Computed values

DFT-PBEsol predicts that ZnSrSi (space group P63/mmc, No. 194) (fixed BaZnSi cell) (remark: without LO-TO splitting) has an ω_max(Γ) of 253 cm-1.
PET-OMat-S (machine-learned potential) gives MgLa3N (space group P4/mmm, No. 123) a volume of 27.0 Å3/atom.